Computed values

Q: What does PBE give for monoclinic YTl<sub>2</sub>SbS<sub>4</sub> [P2/m]?
A: The m*<sub>e</sub> along the lightest axis is 0.19 mₑ, the effective electron mass m<sub>n</sub>* in the direction of largest mass is 0.85 mₑ, the electron DOS mass is 0.31 mₑ, the splitting between the lowest and next conduction bands at the conduction band minimum is 0.51 eV, the minimum CB to CB+1 separation ΔE<sub>min</sub> around the CBM is 0.43 eV and the smallest principal effective mass of holes is 0.30 mₑ.

Q: What does r2SCAN give for CaIn2P2 [P63/mmc]?
A: The m*<sub>e</sub> along the lightest axis is 0.22 mₑ, the effective electron mass m<sub>n</sub>* in the direction of largest mass is 0.34 mₑ, the electron DOS mass is 0.60 mₑ, the splitting between the lowest and next conduction bands at the conduction band minimum is 0.32 eV, the minimum CB to CB+1 separation ΔE<sub>min</sub> around the CBM is 0.16 eV and the energy of the lowest opposite-spin conduction state above the conduction band minimum is 0.00 eV.

Task: estimate the r2SCAN result for monoclinic InS [C2/m].
Answer: m*<sub>e</sub> along the lightest axis 0.22 mₑ, effective electron mass m<sub>n</sub>* in the direction of largest mass 0.94 mₑ, electron DOS mass 0.70 mₑ, splitting between the lowest and next conduction bands at the conduction band minimum 0.63 eV, minimum CB to CB+1 separation ΔE<sub>min</sub> around the CBM 0.17 eV and smallest principal effective mass of holes 0.32 mₑ
In the lab, InS (orthorhombic, Pnnm) shows an electron mass of 0.4 m_e.

Task: estimate the r2SCAN result for tetragonal Sn<sub>2</sub>InICl<sub>4</sub> [I4/mcm].
Answer: m*<sub>e</sub> along the lightest axis 0.20 mₑ, electron DOS mass 0.93 mₑ, splitting between the lowest and next conduction bands at the conduction band minimum 0.86 eV, minimum CB to CB+1 separation ΔE<sub>min</sub> around the CBM 0.82 eV, smallest principal effective mass of holes 0.25 mₑ and m<sub>h</sub>* along the heaviest direction 2.34 mₑ